Computed values

wurtzite zinc monoxide (P6₃mc), interstitial sulfur (Sᵢ) diffusion, path: the lowest for long-range travel, charge 0
functional: r2SCAN
remark: a rival form or path lies close; not checked against measurements
activation volume for migration (positive when the barrier increases with pressure): 0.2 Å^3
dE_m/dε for in-plane biaxial strain, (001) plane (ε > 0 in tension): -24 meV/%
smallest signed change in migration barrier per unit tensile strain over all orientations, uniaxial stress along [100]: -29 meV/%
highest change in migration barrier per unit tensile strain over all orientations, uniaxial stress along [100]: 38 meV/%